an O vacancy near the interface of HfO2 on GaN(0001), 4.7 Å into the amorphous HfO2 from interface 2, the N face, (000-1), of GaN against HfO2, at a site bonded to 3 Hf by DFT-r2SCAN (remark: one site in one model; not converged with the cell's size; a lower structure may be missing; the same calculation in HSE06 missed its lab check) -> effective correlation energy U (negative for negative-U behavior), charge state +1 -0.51 eV